{"formula": "cyclo[C(CHCH2)CHCHCHCH](ads) + O(ads) → cyclo[C(CHCH)CHCHCHCH](ads) + OH(ads) on Mo(110)", "xc": "RPBE//rev-vdW-DF2", "remark": "not checked against measurements", "energy of reaction with all species adsorbed separately [eV]": 0.79}
{"formula": "elementary step CH3C(C)CH3* + O* → CH3C(C)CH2* + OH* on Ru(0001)", "xc": "rev-vdW-DF2", "remark": "not checked against measurements", "energy of reaction with all species adsorbed separately [eV]": 0.46}
{"formula": "the reaction CCHCHCHC* → CHCHC* + CHC* on Al-terminated Al3Ti(110)", "xc": "optB88-vdW//rev-vdW-DF2", "remark": "not checked against measurements", "energy of reaction with all species adsorbed separately [eV]": 0.29}
{"formula": "amorphous SiO2 containing one OH for every six silicon atoms (simulated as Si36O75H6)", "case": "reaction Si-OH + HCl → Si-Cl + H2O of one molecule with one Si-OH bond, minimum from a search over such bonds", "xc": "r²SCAN+rVV10", "remark": "this method missed its lab check on reaction energies; the glass is a bond-switching model", "reaction energy ΔE (from the isolated molecule and bare glass, byproduct released as gas, negative if favorable) [eV]": 0.14}
{"formula": "amorphous HfO2 film surface with an areal OH density of 6.7/nm²", "case": "reaction Hf(NMe2)4 → HfC8H24N4(H)* (in which the surface's O-H bond parts, with what it took from the surface in brackets; Hf(NMe2)4 = tetrakis(dimethylamido)hafnium) at a full inhibitor layer of hexamethyldisilazane (bound by SiMe3(NHSiMe3) + H* → SiC3H9* + SiC3H11N; 2.5 per nm²), slab cell with a surface area of 1.19 nm²", "xc": "rev-vdW-DF2//r²SCAN+rVV10", "remark": "not checked against measurements; a product has no bond to the surface, and might desorb; one patch of a glass that a learned potential made", "E(adsorbed products) − E(separated reactants) [eV]": -0.50}
{"formula": "NiCl2* + Si* -> NiCl* + SiCl* step on the Si-terminated NiSi2(111) slab", "xc": "r²SCAN+rVV10//rev-vdW-DF2", "remark": "this method puts whole depositions too far uphill", "energy of reaction with all species adsorbed separately [eV]": -0.54}
{"formula": "amorphous SiO2 with 4.1 OH per nm²", "case": "reaction OH* + imidazole → N2C3H3* + H2O, 1.45 nm² cell", "xc": "HSE06-D3(BJ)//r²SCAN+rVV10", "remark": "not checked against measurements; one patch of a glass that a learned potential made; the reference surface relaxed to a lower form; the slab has a lower form", "E(adsorbed products) − E(separated reactants) [eV]": 0.52, "reaction energy from the separated reactants to the separated products [eV]": 0.74, "E(separated products) − E(separated reactants), with the surface annealed [eV]": 0.52, "by-product desorption energy [eV]": 0.22}
{"formula": "elementary step SiHF2* + * → SiHF* + F* on CoSi2(111) with Si termination", "xc": "rev-vdW-DF2", "remark": "not checked against measurements", "energy of reaction with all species adsorbed separately [eV]": 0.27}